1. NiSi (#62), Na impurity, element-rich limits at μi = μi(pure element) or where a vacancy formation energy reaches zero, other compounds neglected: PBEsol on r²SCAN geometries (remark: the same calculation in r2SCAN missed its lab check) equilibrium Ea for Si-vacancy-assisted diffusion from the ground-state site, Ni-rich 2.39 eV, equilibrium activation energy for diffusion by the Si vacancy mechanism, relative to its most stable site (Si-rich limit) 3.57 eV